Simulation summary

[r2SCAN with HSE06 band edges] normal spinel magnesium orthotitanate in Fd3̄m, no. 227, titanium interstitial (remark: further charges may be stable): number of unpaired electrons in the +4 charge state = 0.00, number of unpaired electrons in the +3 charge state = 1, number of unpaired electrons in the +2 charge state = 0.00, number of unpaired electrons in the +1 charge state = 1, number of unpaired electrons in the -1 charge state = 1